DFT results

Within r2SCAN+rVV10 shifted to the HSE06 gap, Rb₂Y₂ZrS₆ [C2/m, #12] is found to have a refractive index at 589 nm (perpendicular to the ab plane) of 2.22, a refractive index at 589 nm (along a) of 2.41 and a refractive index at 589 nm (along b) of 2.42.